With DFT-LDA, we obtain for hafnium disulfide (R-3m) a shear modulus (VRH average) of 23.42 GPa, a Young's modulus (Voigt–Reuss–Hill average) of 59.11 GPa, an elastic tensor component C11 of 152.8 GPa, an elastic tensor component C12 of 29.07 GPa and an elastic tensor component C13 of 9.88 GPa.